First-principles data

β-Si3N4 (P63/m), interstitial C, charge 0, spin 1, about Cs symmetry, nucleus: N with 3 Si at 1.72 to 1.74 Å, 4.03 Å from the atom with the most spin, mean of 2 alike by r²SCAN on HSE06 geometries (remark: in a test radical the isotropic part was over 25% off the all-electron value) → isotropic ¹⁴N hyperfine coupling a 1.45 MHz, axial ¹⁴N hyperfine coupling b (A∥ = a + 2b) 0.48 MHz